First-principles data

Q: What does r2SCAN give for phosphorus on the indium site in ZB indium(III) phosphide (charge +2, atom: P with 4 P at 2.25 Å, part of the defect)?
A: The net Bader charge on P in the ground state is 0.09 e and the P Bader charge variation ΔQ with respect to the perfect lattice is 0.91 e.

Q: What does r2SCAN (VASP) give for one P atom in place of C at a (4,4) stacking fault (quadruple Shockley type) on the (0001) plane of hexagonal silicon carbide (SiC) (P63mc, no. 186) (4H, Zhdanov sequence towards the Si face, q = +1)?
A: The Q_Bader(P), site nearest the fault plane is -2.0 e, the distance from P on the site closest to the fault plane to its nearest Si neighbor is 2.140 Å, the distance of the P atom from its nominal position when occupying the site nearest the fault plane is 0.00 Å, the net atomic charge of P from Bader analysis, far from the fault is -2.1 e, the shortest P–Si bond length far from the fault is 2.143 Å and the off-site shift Δr(P) at a site remote from the fault is 0.03 Å.

Q: What does r2SCAN give for P substituting for N at the I2 intrinsic stacking fault on (0001) in hexagonal gallium(III) nitride (GaN) (P63mc, no. 186) (q = 0)?
A: The Q_Bader(P), site nearest the fault plane is -1.09 e, the nearest-neighbour distance of P at the site closest to the fault plane is 2.198 Å, the net atomic charge of P from Bader analysis, far from the fault is -1.11 e, the nearest-neighbor distance of P far from the fault is 2.199 Å and the relaxation volume at a bulk-like site far from the fault plane is 14.4 Å³.

Task: estimate the r2SCAN result for a carbon–phosphorus defect pair (C_N–P_Si) in beta-silicon nitride (charge 0, on the N site with 3 Si at 1.73 to 1.74 Å, atom: P with 1 C at 1.66 Å and 3 N at 1.69 Å, part of the defect).
Answer: net Bader charge on P in the ground state 3.27 e